Simulation summary

Q: What does PBEsol give for a (010)-oriented surface of Ga₄N₂PAs (Cm) (7.1-Å-thick slab)?
A: The ionization potential is 5.2 eV.